NaK<sub>2</sub>SbO<sub>4</sub>(100) surface [I-4], 6.1 Å film by HISS+SOC => computed min. direct gap 5.388 eV
Pb3ZnSTe3 [Amm2] by HSEsol => computed min. direct gap 1.183 eV, harmonic average of the effective mass of holes over crystal directions 0.504 m_e
Sr<sub>2</sub>RaF<sub>6</sub>(100) surface [I4/mmm], 8.4 Å film by HSE06 => computed min. direct gap 7.096 eV
Al<sub>3</sub>GaP<sub>2</sub>As<sub>2</sub>(11-20) surface [P3m1], 7.9 Å film by HSE06 => computed min. direct gap 2.406 eV
ordered GeS<sub>0.25</sub>Se<sub>0.75</sub> [P2<sub>1</sub>/m], 2D sheet, 2 layers by rVV10 => computed min. direct gap 1.169 eV
BeGeSb<sub>2</sub> [I-42d] by MS-B86bl => computed min. direct gap 0.539 eV
ordered ZnSe<sub>0.5</sub>Te<sub>0.5</sub> [Cm] by GGA-PBEsol => computed min. direct gap 1.003 eV; vs experiment: ZnSe0.5Te0.5 (alloy, F-43m): band gap 2.12 eV
ordered CdS<sub>0.75</sub>Te<sub>0.25</sub>(010) surface [Cm], 10.6 Å film by HISS+SOC => computed min. direct gap 2.614 eV